Task: estimate the PBEsol result for Li2IrReO6 (space group R3) (+2% biaxial strain in the (0001) plane).
Answer: length of lattice vector a 5.164 Å, lattice constant c 13.01 Å, density 8.095 g/cm^3, mean nearest-neighbour distance 1.929 Å, shortest center-to-vertex distance in the Li coordination polyhedron 1.959 Å and distance from lithium to the furthest atom in its first coordination sphere 1.970 Å

Task: estimate the PBE+U result for monoclinic Rb₂Bi₂Co₂O₇ (space group C2/m, no. 12).
Answer: average volume per atom 20.7 Å³/atom

Task: estimate the SevenNet-0 (machine-learned potential) result for trigonal NaLiSO (space group P3m1, no. 156).
Answer: average volume per atom 16.5 Å³/atom

Q: What does PET-OMAD-S+D3(BJ) (machine-learned potential) give for orthorhombic Cs₂SnGeBr₃Cl₃ (space group Pmmm, no. 47)?
A: The average volume per atom is 31.8 Å³/atom.